First-principles data

## Mo1 O5 W1 (space group C2/c, #15)
r²SCAN results
⟨d<sub>NN</sub>⟩ (Mo site, 5-fold coordination): 1.929 Å